First-principles data

crystal, symmetry, system, theory, remark, top zone-centre optical mode [cm^-1]
tetragonal Cd2ZnSe2Te, "I-4m2, tetragonal", -, LDA, without LO-TO splitting, 200
orthorhombic Sc2Cd, "Cmcm, orthorhombic", same cell size and shape as Sc2Zn, PET-OMat-S (machine-learned potential), without LO-TO splitting, 268
tetragonal ZnAl2HfN4, "I-42m, tetragonal", -, vdW-DF2, without LO-TO splitting, 714
Mg2NbPd3, P4/mmm, "+2% biaxial strain in the (100) plane, other dimensions held", HSE06, without LO-TO splitting, 266
monoclinic ordered In0.75Ga0.25P0.75As0.25, "Pm, monoclinic", at 4 GPa, PET-MAD-S 1.6 (machine-learned potential), without LO-TO splitting, 368
orthorhombic Zn2N, "Pnnm, orthorhombic", -, HSE06, without LO-TO splitting, 402
rhombohedral Mg4SnSe2Te3, "R3m, rhombohedral", -, BEEF-vdW, without LO-TO splitting, 279
tetragonal BaMgAlSn2, "I-4m2, tetragonal", -, SevenNet-0 (machine-learned potential), without LO-TO splitting, 206